Q: What does MACE-MPA-0 (machine-learned potential) give for CaNiF6 (space group R-3) (+3.6% biaxial strain in the (11-20) plane)?
A: The strain-induced change in total energy is 5.109 meV/atom and the mean in-plane normal stress in the tension-positive convention is 1.536 GPa.

Q: What does GW (G0W0 from PBE) give for Ge (space group Im-3m)?
A: The calculated E_gap is 0.0 eV.

Task: estimate the r2SCAN result for PbHfN2O8 (space group P-3) (remark: doubtful).
Answer: hole effective mass mh* harmonically averaged over directions 2.044 m₀

Task: estimate the LDA result for Co3CuTaW (space group #160).
Answer: mean atomic volume 12 Å³/atom

Q: What does HSE06 give for ordered Mg0.2Cd0.4Hg0.4Se (space group #119) (-0.8% (001) biaxial strain)?
A: The mean atomic volume is 29 Å³/atom.

Task: estimate the HSE06+D3 result for Cl6InLu (space group #12).
Answer: calculated E_gap 5.3 eV

Q: What does r2SCAN give for BrMgSbTe2 (space group #12)?
A: The B0 is 22 GPa.

Task: estimate the PBEsol result for AgCuHgSnTe4 (space group #82) (+2.25% (001) biaxial strain).
Answer: mean atomic volume 32 Å³/atom